When the reaction W(CO)6 → W(CO)5* + CO on amorphous SiO2 film surface with an areal OH density of 4.1/nm² (1.45 nm² periodic slab model) is calculated with r2SCAN+rVV10 (remark: one patch of a glass that a learned potential made; the slab has a lower form), the W–O bond length of the newly formed bond in the product is 2.41 Å.
When H overlayer of adatoms on Al-terminated Al3Ta(110) (periodic surface cell of 1.4 square nanometres) is calculated with rev-vdW-DF2, the work function at a coverage of 0.7 per nm² is 4.08 eV, the mean net charge per adsorbate from Bader analysis, coverage 0.7 per nm² is -0.85 e, the work function at a coverage of 6.5 per nm² is 4.07 eV, the mean net charge per adsorbate from Bader analysis, coverage 6.5 per nm² is -0.73 e, the work function at a coverage of 8.6 per nm² is 4.13 eV and the mean net charge per adsorbate from Bader analysis, coverage 8.6 per nm² is -0.73 e.
When gaseous IrI(CO)2 (name: dicarbonyliodoiridium) is calculated with ωB97M-V//ωB97X-D3(BJ), the rms radius of the added electron's orbital at the anion equilibrium geometry is 2.1 Å.
When the Ni–Pb pair (neutral atoms, isolated) (lowest electronic state found, relative to the separated-atom limit) is calculated with scalar-relativistic ωB97M-V (remark: not checked against measurements; lacks spin-orbit coupling, which matters here), the interaction energy at a separation of 1.6 Å is 11.91 eV, the interaction energy at a separation of 1.8 Å is 3.473 eV, the interaction energy at a separation of 2 Å is 0.142 eV and the interaction energy at a separation of 2.2 Å is -1.256 eV.
We ran r2SCAN-D4//ωB97X-D3(BJ) on the gas-phase ion-pair formation e⁻ + Hf(NEtMe)4 → Hf(NEtMe)3⁺ (rearranged) + NEtMe⁻ + e⁻ (remark: not checked against measurements) and found that its thermochemical threshold Eth(0 K) is 8.13 eV.
We ran ωB97M-V/SMD//B3LYP-D4 on the aqueous cleavage of the Si-N bond of Si(NHSiH3)2F-NHSiH3 (a cluster model of silicon nitride) by NH2OH (by its O) (explicit solvation by 3 further H2O, 1 mol dm⁻³ etchant, by an associative mechanism) (remark: this method missed its lab check; ωB97M-V's Si-N barriers are far below those from measured etch rates) and found that its electronic part (gas phase) of the Gibbs activation barrier at 25 °C is 17.3 kJ mol⁻¹, its continuum solvation contribution to the Gibbs energy of activation at 25 °C is -13.1 kJ mol⁻¹, its zero-point vibrational energy (ZPVE) contribution to the Gibbs energy of activation at 25 °C is 4.6 kJ mol⁻¹, its thermal enthalpy component of the free energy barrier at 25 °C is -4.9 kJ mol⁻¹ and its −TΔS‡ at 25 °C is 66.0 kJ mol⁻¹.
When CH2_ads → CH_ads + H_ads on aluminum-terminated theta-phase CuAl2(001) is calculated with harmonic transition-state theory on rev-vdW-DF2 (remark: this method missed its lab check on barriers; the surface itself rearranges), the lg(k_fwd/s⁻¹) at 200 °C is 0.3, the lg(k_fwd/s⁻¹) at 300 °C is 2.6, the lg(k_fwd/s⁻¹) at 400 °C is 4.2 and the lg(k_rev/s⁻¹) at 300 °C, site-normalised, unit coverages is 5.0.
When an O atom (bonded to 1 In, 2 Ga and 1 Zn; 3.49 Å from the defect) at interstitial H (charge +1; as a hydroxyl; nearest metals Ga at 2.5 Å, In at 2.7 Å, Ga at 2.8 Å, In at 3.1 Å and Ga at 3.2 Å) in amorphous multicomponent oxide with In, Ga and Zn cations in a mole ratio of 1:4:1 is calculated with r²SCAN (remark: such values missed their lab check; a learned potential made the glass), the ¹⁷O NMR quadrupolar coupling parameter C_Q is -3.36 MHz and the quadrupole asymmetry parameter η is 0.65.
When the decomposition of surface-bound CH4 to surface-bound CH3 and hydrogen adatom on Mo(321) is calculated with rev-vdW-DF2 (remark: this method missed its lab check), the activation barrier relative to the adsorbed reactant is 0.53 eV and the apparent activation energy relative to the gas-phase reactant is 0.30 eV.
When the gas-phase reaction TiCp(OMe)3 + H2O → Ti(OH)(OMe)3 + CpH is calculated with r2SCAN-D4//PBE0-D3(BJ) (remark: not checked against measurements; the barrier from the reactants' complex may be much higher), the ΔH^‡ at 298 K for one step, referenced to isolated reactants is 57.7 kJ mol⁻¹.
When a vacancy on Ga's site in zinc-blende GaAs (F-43m) (charge -3, no free-carrier scattering, 1e20 defects/cm³) is calculated with HSE06 (partly with r2SCAN force constants) + T-matrix and Boltzmann transport (remark: the same calculation in r2SCAN missed its lab check on dopants that give free carriers; the defect's scattering is probably a little low; the change in the bonds probably reaches beyond the atoms calculated; from a small supercell, whose images affect the defect strongly; a lower structure may have been missed; this charge state may not be the stable one), the κL reduction at 300 K is 58 % and the defect contribution to the thermal resistivity at 300 K is 30 m K/kW.
We ran HISS on a phosphorus-for-hafnium substitution (PHf) in monoclinic HfO2 (overall spin moment 0 μB when the defect charge is +1, 1 μB when it is 0, metastable arrangement when it is +1) (remark: one charge is never the lowest (negative U); this method missed its lab check) and found that its (0/+) level relative to the valence band maximum is 3.84 eV and its (0/+) level's depth below the conduction band minimum is 2.74 eV.
We ran RPBE//rev-vdW-DF2 on Ru(10-15) with adsorbed CCN (remark: the same calculation in rev-vdW-DF2 missed its lab check) and found that its formation energy referenced to gas-phase CH4, NH3 and H2 is 3.58 eV.
When the aqueous oxidation of the Si-Si bond of SiH2-SiH2 in the ring SiH2(SiH2)3 (a cluster model of amorphous silicon) by H2O2 (alternative path (not the lowest found) via multi-step oxidation, 3 extra explicit waters, 1 M etchant) is calculated with LC-ωPBE-D3(BJ)/SMD//B3LYP-D4 (remark: this method missed its lab check), the ΔG‡(25 °C, largest rise from reactants or any earlier minimum) is 137.0 kJ mol⁻¹.
We ran RPBE + defect scattering theory on interstitial S in NiAl (Pm-3m) (remark: not checked against measurements) and found that its specific residual resistivity (dilute limit) is 13.5 μΩ cm per at.%.
We ran r2SCAN+rVV10 on SF6 adsorbed on bare C54-TiSi2(001) (coverage 0.64 per nm², reacted: split into SF3 (on Si) and 3 × F (on Ti), 3 S-F bonds opened) (remark: not checked against measurements; the thin slab distorts; the surface is metastable, as it has a lower form) and found that its adsorption energy of the reacted state relative to the gas-phase molecule (negative if exothermic) is -6.80 eV.
When the reaction SiH3Me → SiH2Me* + H* (SiH3Me = methylsilane) on clean p(2×2)-reconstructed Si0.5Ge0.5(100) surface with asymmetric dimers (lateral cell area 1.22 nm², under 10 Pa of gas) is calculated with transition-state theory on rev-vdW-DF2//r2SCAN+rVV10 (remark: this method missed its lab check on sticking probabilities; a lower path may exist; one random arrangement of the alloy), the Arrhenius activation energy for reaction from the adsorbed state (250 °C) is 0.44 eV, the log10[k(250 °C)/s⁻¹] for the adsorbed precursor state reacting is 8.5, the decadic logarithm of the reverse reaction rate constant, k in s⁻¹, at 250 °C is -2.0 and the log10 of the forward turnover frequency in s⁻¹ at 250 °C, neglecting the reverse reaction is 1.3.
When a boron-for-aluminum substitution (BAl) in cubic AlP (dopant-favourable growth limit, (Δμ_B, Δμ_Al) = (-0.26, -0.79) eV with respect to the elements) is calculated with r2SCAN with HSE06 band edges (remark: not checked against measurements), the formation energy at the VBM for charge state +2 is 2.27 eV, the formation energy at the VBM for charge state 0 is 1.50 eV and the formation energy with the Fermi level at midgap is 1.50 eV.
When Al(NMe2)3 adsorbed on Ir(111), with a quarter layer of O in fcc hollows (2×2) (coverage 0.98 per nm², intact) is calculated with r2SCAN+rVV10, the minimum H-Ir distance between adsorbate H and surface Ir is 1.82 Å, the minimum Al-O distance between adsorbate Al and surface O is 1.79 Å, the largest change in carbon-hydrogen bond length on adsorption is 0.134 Å, the largest change in aluminum-nitrogen bond length on adsorption is 0.076 Å and the largest change in carbon-nitrogen bond length on adsorption is -0.063 Å.
When the ligand transfer F* + Hhfac → hfac* + HF, which hands hfac to a top La atom (originally bonded to 9 F) on LaF3(0001) (in-plane supercell area: 1.33 nm2) is calculated with HSE06-D3(BJ)//r2SCAN+rVV10 (remark: not checked against measurements), the initial-state adsorption energy E_ads (negative values indicate binding) is -1.07 eV, the ΔEr from isolated reactants to desorbed products is -0.39 eV and the reaction energy with products still adsorbed, relative to the separated reactants is -0.31 eV.
When Ti(C2H5)Cl3 adspecies on the Al termination of Al3Ti(110) is calculated with rev-vdW-DF2, the nearest-neighbor distance from adsorbate Ti to surface Ti is 2.74 Å, the nearest surface Al distance from adsorbate Ti is 2.77 Å, the nearest surface Al distance from adsorbate C is 2.16 Å, the nearest surface Al distance from adsorbate Cl is 2.34 Å, the internal Ti-C bond length of the adsorbate is 2.39 Å and the internal Ti-H bond length of the adsorbate is 2.09 Å.
When the reaction Rh(CH2CHCH2)3(g) + 21/2 H2(g) → Rh(s) + 9 CH4(g) is calculated with r2SCAN+rVV10//rev-vdW-DF2 (remark: this method missed its lab check, putting depositions too far uphill), the electronic contribution to the reaction energy is -11.49 eV, the free energy change of the reaction at 200 °C, 1 bar of each gas is -8.99 eV, the free energy change of the reaction at 300 °C, 1 bar of each gas is -8.79 eV and the free energy change of the reaction at 400 °C, 1 bar of each gas is -8.54 eV.
When delta-Ni2Al3 is calculated with rev-vdW-DF2, the ΔHf is -0.63 eV atom⁻¹. As measured, it has a formation enthalpy of -67.5 kcal/mol (298 K).
When the reaction ScCp2* → Sc(Cp)* + (Cp)* on Al/Sc-terminated Al3Sc(111) is calculated with RPBE//rev-vdW-DF2 (remark: this method puts whole depositions too far uphill), the reaction energy for separately adsorbed reactants and products is -0.24 eV.